Computed values

Calculations on TiTaCo4Ni2 in Pmm2 with DFT-PBEsol yield a calculated band gap of 0.00 eV.
Calculations on MnTeS2 in #166 (under biaxial strain of -1% in the (0001) plane) with DFT-HSE06 yield a calculated band gap of 0.00 eV.